Simulation summary

Compound  Space group  System  Functional  Result
Ba₂SrCl₆  Immm  -  r2SCAN+rVV10  calculated density 3.44 g/cm^3; formation energy ΔE_cp relative to the most competing phases 23 meV atom⁻¹; cohesive energy (E_coh) 4.56 eV atom⁻¹
Rb₂Se  P6̄2m  gap: HSE06, wavelength: 589, thickness: 500  r2SCAN+rVV10 with independent particles and HSE06's gap, where absorption reaches 1 per μm  absorption onset (α = 1 μm⁻¹) 2.70 eV